Calculated properties

* cadmium pyroborate [No. 2], N_O center, site multiplicity 2, Wyckoff letter i, coordinates 0.48, 0.15, 0.7: HSE06 trap level Et − Ev (0/+1) 0.07 eV, donor ionization energy (0/+1) 4.29 eV, acceptor ionization energy (−1/0) 2.26 eV, trap depth Ec − Et (−1/0) 2.10 eV
* Co3GaGe2(0001) surface [No. 191], a half-occupied layer of Ge termination above Co3Ga: r2SCAN displacement of surface germanium atoms away from the middle of the slab -0.08 Å
* Pd0.375Ge0.625S [No. 225], random substitutional alloy: r2SCAN+rVV10 formation enthalpy -0.22 eV/atom
* Sr2Hf3O8 [C2/m], O vacancy, site 4i at 0.4 0 0.54: HSE06 (remark: further charges may be stable) trap level Et − Ev (+1/+2) 3.43 eV, trap depth Ec − Et (+1/+2) 2.52 eV, trap level Et − Ev (0/+1) 4.30 eV, donor ionization energy (0/+1) 1.65 eV
* clinopyroxene ZnSiO3 [C2/c], Zn migration by the interstitial mechanism, charge: 2, path: the easiest: HSE06 on a learned potential's paths migration energy barrier 0.81 eV
* Sr2V0.875Sn0.125O4 [No. 139], random substitutional alloy: HSE06 calculated band gap 2.50 eV
* CuGa3As2Se2 [P-4m2], Tb incorporated on the Cu sublattice: r2SCAN with HSE06 band edges (remark: further charges may be stable; 4f levels left out) trap level Et − Ev (+1/+2) 0.94 eV, trap depth Ec − Et (+1/+2) 0.03 eV, trap level Et − Ev (0/+1) 0.96 eV, donor ionization energy (0/+1) 0.01 eV
* AgGaSiS4 [I-4], Ho incorporated on the Ag sublattice: HSE06 (remark: 4f levels left out) trap level Et − Ev (0/+2) 2.20 eV, trap depth Ec − Et (0/+2) 1.36 eV, trap level Et − Ev (−2/0) 3.28 eV, trap depth Ec − Et (−2/0) 0.27 eV
* CrB-type YGe, germanium vacancy migration, path: the easiest: r2SCAN on a learned potential's paths migration energy barrier 0.79 eV
* NiPt5(001) surface [No. 65], NiPt2 termination above 3 Pt: r2SCAN electron work function 5.43 eV
* β-silicon nitride, interstitial arsenic diffusion, singly negative: CCSD(T) embedded in RPA+ (remark: this method missed its lab check) migration barrier along [0 0 1] 0.35 eV
* CuHg2GaSe4 [I-42m], (110) surface, ending in half a plane of Hg2Se2 over CuGaSe2: r2SCAN+rVV10 displacement of surface mercury atoms away from the middle of the slab -0.75 Å, displacement of surface selenium atoms away from the middle of the slab 0.11 Å